Compound; Case; Method; Remark; Total electron-impact ionization cross section Q_ion(70 eV) [Å²]; Total electron-impact ionization cross section Q_ion(100 eV) [Å²]; Total electron-impact ionization cross section Q_ion(200 eV) [Å²]; Total electron-impact ionization cross section Q_ion(500 eV) [Å²]; Total electron-impact ionization cross section Q_ion(1000 eV) [Å²]
gaseous HfPhCl3; name: trichloro(phenyl)hafnium; binary-encounter-Bethe (BEB) theory on G0W0 levels//ωB97X-D3(BJ); not checked against measurements; 28.0; 27.0; 21.0; 12.1; 7.31
gaseous SiCl(NHMe); name: chloro(methylamido)silicon; binary-encounter-Bethe (BEB) theory on G0W0 levels//ωB97X-D3(BJ); not checked against measurements; 12.5; 11.9; 9.13; 5.22; 3.13